First-principles data

the reaction IrCl(CO)3* → Ir(CO)3* + Cl* on Ir(111) precovered with 21.3 B per nm², 1.03 nm² cell
functional: optB88-vdW//rev-vdW-DF2
remark: the same calculation in rev-vdW-DF2 missed its lab check on clean surfaces' barriers; the surface itself rearranges; an adsorbed state may be short-lived; the layer rearranges into a higher form than its reference, and a lower one may exist; the search may have missed a lower arrangement of the layer; no saddle, as the path falls straight to the products
activation energy along the proposed path, from the adsorbed reactant: 0.14 eV

reaction Ru(C6H6)(chd)* → Ru(C6H6)* + chd* on Al-terminated RuAl(100) precovered with 1.2 chd per nm², 1.61 nm² cell, chd: 1,3-cyclohexadiene
functional: rev-vdW-DF2
remark: this method missed its lab check on clean surfaces' barriers; no saddle, and the path may rise further
activation energy along the proposed path, from the adsorbed reactant: 3.26 eV
E_max(proposed path) − E(gas-phase reactant): 2.47 eV

reaction Co(tmeda)Cl* → CoCl* + tmeda* on Co(0001), tmeda: tetramethylethylenediamine
functional: r²SCAN+rVV10//rev-vdW-DF2
remark: the same calculation in rev-vdW-DF2 missed its lab check; a pose with a barely broken bond is lower; no saddle, and the path may rise further
activation energy along the proposed path, from the adsorbed reactant: 1.05 eV

the reaction SiH3N(CH3)2* → SiH2N(CH3)2* + H* on Si-terminated CoSi2(111) precovered with 6.3 CH2CHCH2 per nm², 1.12 nm² cell
functional: RPBE//rev-vdW-DF2
remark: the surface itself rearranges; the search may have missed a lower arrangement of the layer; no saddle, and the path may rise further; the reactant is unbound in this method, so this means little
activation energy along the proposed path, from the adsorbed reactant: 2.60 eV

dissociation of adsorbed Mo(CO)3 into adsorbed Mo(CO)2 and CO on the (110) surface of tetragonal MoSi2, Mo/Si-terminated
functional: optB88-vdW//rev-vdW-DF2
remark: the same calculation in rev-vdW-DF2 missed its lab check; no saddle, and the path may rise further
activation energy along the proposed path, from the adsorbed reactant: 0.56 eV

the reaction Al(N(CH3)2)2(EtCp)* → Al(N(CH3)2)2* + (EtCp)* on Al-terminated NiAl(100)
functional: RPBE//rev-vdW-DF2
remark: an adsorbate's ring lies on the surface, and has nearly left its metal; the barrier may be far too high, as the path may not begin at the reactant's lowest pose; an earlier saddle may be higher; no saddle was found on the path
activation energy along the proposed path, from the adsorbed reactant: 0.07 eV

I loss from SiFI3* to give SiFI2* and I* on the Si-terminated (210) facet of HfSi (axis convention b < c < a)
functional: r²SCAN+rVV10//rev-vdW-DF2
remark: the same calculation in rev-vdW-DF2 missed its lab check; an adsorbate has partly split; it probably has a faster way to split; no saddle, as the path falls straight to the products
activation energy along the proposed path, from the adsorbed reactant: 0.06 eV

Si2Cl6(ads) → SiCl2SiCl3(ads) + Cl(ads) on Si-terminated NbSi2(10-12), CH3-precovered at 6.5 nm⁻², periodic surface cell of 1.53 square nanometres
functional: rev-vdW-DF2
remark: this method missed its lab check on clean surfaces' barriers; the surface itself rearranges; the layer rearranges into a higher form than its reference, and a lower one may exist; may include a further rebuilding of the surface; no saddle, and the path may rise further
activation energy along the proposed path, from the adsorbed reactant: 1.66 eV

decomposition of surface-bound SiBrI2 to surface-bound SiBrI and I on Si-terminated ZrSi2(021) (c < a < b)
functional: rev-vdW-DF2
remark: this method missed its lab check; no saddle, as the path falls straight to the products; the top lies below the separated reactants or products
activation energy along the proposed path, from the adsorbed reactant: -0.04 eV

the reaction SiH3N(CH3)2* → N(CH3)2* + SiH3* on Mo(111)
functional: rev-vdW-DF2
remark: this method missed its lab check; it probably has a faster way to split; no saddle was found on the path
activation energy along the proposed path, from the adsorbed reactant: 0.26 eV
E_max(proposed path) − E(gas-phase reactant): -2.02 eV

surface step Si3H8(ads) → SiH3SiH2(ads) + SiH3(ads) on Co/Si-terminated CoSi(100) with a preadsorbed Cl coverage of 8.5 nm⁻², periodic surface cell of 1.17 square nanometres
functional: r²SCAN+rVV10//rev-vdW-DF2
remark: the same calculation in rev-vdW-DF2 missed its lab check on clean surfaces' barriers; the surface itself rearranges; it may split as it lands; the energy of spin polarization is rev-vdW-DF2's; no saddle, and the path may rise further; the slab's lower magnetic state isn't used
activation energy along the proposed path, from the adsorbed reactant: 3.02 eV

the reaction Zn(N(CH3)2)(C2H5)* → Zn(C2H5)* + N(CH3)2* on W(110)
functional: rev-vdW-DF2
remark: this method missed its lab check; no saddle, as the path falls straight to the products
activation energy along the proposed path, from the adsorbed reactant: 0.02 eV

reaction Al(CH3)2Cl* → Al(CH3)Cl* + CH3* on Al-terminated Al3Ti(110) whose surface already holds 3.6 N(CH3)2 per nm², periodic surface cell of 1.4 square nanometres
functional: RPBE//rev-vdW-DF2
remark: an adsorbed state may be short-lived; the layer rearranges into a higher form than its reference, and a lower one may exist; no saddle, as the path falls straight to the products; the reactant is unbound in this method, so this means little
activation energy along the proposed path, from the adsorbed reactant: 1.04 eV

the reaction AlI3* → AlI2* + I* on Al-terminated Al3Ta(110) precovered with 3.6 N(CH3)2 per nm², 1.4 nm² cell
functional: r²SCAN+rVV10//rev-vdW-DF2
remark: the same calculation in rev-vdW-DF2 missed its lab check on clean surfaces' barriers; the layer rearranges into a higher form than its reference, and a lower one may exist; it may split as it lands; no saddle, and the path may rise further
activation energy along the proposed path, from the adsorbed reactant: 0.96 eV

reaction AlCl3* → AlCl2* + Cl* on Al-terminated γ-TiAl(110) precovered with 8.8 CH3 per nm², periodic surface cell of 1.37 square nanometres
functional: optB88-vdW//rev-vdW-DF2
remark: the same calculation in rev-vdW-DF2 missed its lab check on clean surfaces' barriers; the surface itself rearranges; the layer rearranges into a lower form than its reference; the layer has a lower arrangement that the search missed; counts from the reactant's rearranged layer; the search may have missed a lower arrangement of the layer; may include a further rebuilding of the surface; the layer is metastable; no saddle, and the path may rise further
activation energy along the proposed path, from the adsorbed reactant: 0.14 eV

Al(CH3)3Cl* dissociation to Al(CH3)2Cl* + CH3* on Ni2Al3(10-11)-Al
functional: RPBE//rev-vdW-DF2
remark: no saddle, as the path falls straight to the products
activation energy along the proposed path, from the adsorbed reactant: 0.52 eV

the reaction Al(CH3)3* → Al(CH3)2* + CH3* on Al/Ir-terminated IrAl(110) precovered with 2.9 CH2CHCH2 per nm², 1.02 nm² cell
functional: r²SCAN+rVV10//rev-vdW-DF2
remark: the same calculation in rev-vdW-DF2 missed its lab check on clean surfaces' barriers; a bond is so stretched that an adsorbate may be little more than its pieces; an adsorbed state may be short-lived; it may split as it lands; no saddle, as the path falls straight to the products
activation energy along the proposed path, from the adsorbed reactant: 0.12 eV

breakdown of Al(C2H5)3 already adsorbed on Al/Co-terminated CoAl(110) into Al(C2H5)2* and C2H5*
functional: RPBE//rev-vdW-DF2
remark: no saddle, as the path falls straight to the products
activation energy along the proposed path, from the adsorbed reactant: 0.28 eV
E_max(proposed path) − E(gas-phase reactant): 0.03 eV

PtCl2(CO)2* → PtCl(CO)2* + Cl* elementary reaction on Si-terminated PtSi ((011) facet, axes b < a < c) with an I precoverage of 5.7 per nm², periodic surface cell of 1.58 square nanometres
functional: RPBE//rev-vdW-DF2
remark: the surface itself rearranges; it may split as it lands; the barrier may be far too high, as the top wasn't joined to the reactant; no saddle, as the path falls straight to the products; the reactant is unbound in this method, so this means little
activation energy along the proposed path, from the adsorbed reactant: 1.94 eV

reaction Ni(acac)2* → Ni(acac)* + acac* on Ni/Si-terminated NiSi(111) precovered with 3.9 I per nm², 1.54 nm² cell, acac: acetylacetonate
functional: rev-vdW-DF2
remark: this method missed its lab check on clean surfaces' barriers; no saddle, and the path may rise further; DFT didn't follow the whole path
activation energy along the proposed path, from the adsorbed reactant: 0.31 eV
E_max(proposed path) − E(gas-phase reactant): -1.75 eV

the reaction RuF5* → RuF4* + F* on Ru/Si-terminated CsCl-type RuSi(110) precovered with 10.3 H per nm², 0.97 nm² cell
functional: rev-vdW-DF2
remark: this method missed its lab check on clean surfaces' barriers; the layer rearranges into a higher form than its reference, and a lower one may exist; it may split as it lands; the barrier may be far too high, as the path may not begin at the reactant's lowest pose; the barrier may be far too high, as the top wasn't joined to the reactant; no saddle, as the path falls straight to the products
activation energy along the proposed path, from the adsorbed reactant: 0.36 eV

the reaction AlH(CH3)2* → AlH(CH3)* + CH3* on Al/Sc-terminated Al3Sc(111) precovered with 8.6 Br per nm², 1.16 nm² cell
functional: optB88-vdW//rev-vdW-DF2
remark: the same calculation in rev-vdW-DF2 missed its lab check on clean surfaces' barriers; no saddle, and the path may rise further
activation energy along the proposed path, from the adsorbed reactant: 1.80 eV
E_max(proposed path) − E(gas-phase reactant): 0.92 eV

elementary step WO2* → WO* + O* on Si-terminated WSi2(112) (tetragonal phase) at an initial O* coverage of 12.1 nm⁻², periodic surface cell of 1.24 square nanometres
functional: RPBE//rev-vdW-DF2
remark: the surface itself rearranges; the layer rearranges into a higher form than its reference, and a lower one may exist; an adsorbed state may be short-lived; may include a further rebuilding of the surface; no saddle, and the path may rise further
activation energy along the proposed path, from the adsorbed reactant: 2.07 eV

F atom transfer from adsorbed MoF2 to the Si-terminated Mo5Si3(110) surface, leaving MoF*
functional: optB88-vdW//rev-vdW-DF2
remark: the same calculation in rev-vdW-DF2 missed its lab check; no saddle, as the path falls straight to the products
activation energy along the proposed path, from the adsorbed reactant: 0.05 eV